DFT results

We ran HSE06 on Sb on Hf's site in HfSiO4 in I41/amd (charge 0, spin 1/2, about D2d symmetry, nucleus: O with 1 Si at 1.62 Å, 1 Hf at 2.11 Å and 1 Sb at 2.31 Å, 2.31 Å from the atom with the most spin, mean of 4 alike) (remark: this charge is never the stable one) and found that its net p spin on the atom (in its PAW sphere) is 0.043 electrons.
We ran r2SCAN on an O atom (bonded to 3 In; 2.95 Å from the defect) at interstitial H (charge -1; as H on metal; nearest metals In at 1.9 Å, In at 2.0 Å, In at 2.9 Å, In at 3.1 Å and In at 3.3 Å) in amorphous In-Zn oxide (In:Zn = 5:1) (remark: such values missed their lab check; a learned potential made the glass; usually not the lowest form at this charge; includes a lasting rearrangement of the glass) and found that its quadrupole coupling C_Q of ¹⁷O is 3.23 MHz and its field-gradient asymmetry η is 0.23.
We ran PBE0-D3(BJ)//ωB97X-D3(BJ) on the Rh(Me-amd)(CO)·HBr reactant complex preceding gas-phase oxidative addition to give RhH(Me-amd)Br(CO) (singlet; Me-amd: N,N'-dimethylacetamidinate) (remark: not checked against measurements) and found that its enthalpy at 298 K relative to the separated reactants is -76.1 kJ/mol.
When an O atom (bonded to 1 In and 3 Zn; 3.32 Å from the defect) at an O vacancy with one H 2.6 Å away (charge -1; as H on metal; the missing O was bonded to 2 In and 1 Zn; the metals nearest to the vacant site are Zn at 1.7 Å, In at 1.7 Å, In at 1.9 Å, In at 3.2 Å and Zn at 3.7 Å) in amorphous In-Zn oxide (In:Zn = 1:2) is calculated with r2SCAN (remark: not checked against measurements; a learned potential made the glass; metals trap two of the electrons, and in HSE06 such forms are almost never as stable as charge +1; without the cell's charged background, about 0.2 eV higher per unit of positive charge; with the core hole its sign may differ), the initial-state O 1s binding-energy shift (relative to its element's mean in the defect-free film) is 0.27 eV and the initial-state O 1s binding-energy shift (relative to the same atom without the defect) is 0.11 eV.